First-principles data

When Ni substituting for Fe (Ni_Fe) in Fe2B3 (No. 194) (6.25% Ni-doped) is calculated with HISS, the density of states within about 0.4 eV of the Fermi energy is 0.164 states/eV per atom.
We ran HSE12s on RhPd4Zn5 (P4/mmm) and found that its density of states within about 0.4 eV of the Fermi energy is 0.202 states/eV per atom.
We ran r2SCAN+D3(BJ) on ordered HfSe1.75Te0.25 (No. 156) and found that its density of states within about 0.4 eV of the Fermi energy is 0.162 states/eV per atom.
We ran r2SCAN+SOC on Hf substituting for Sc (10-fold site) in Sc3FeSi3 (C2/m) (1 in 18) and found that its density of states within about 0.4 eV of the Fermi energy is 0.573 states/eV per atom.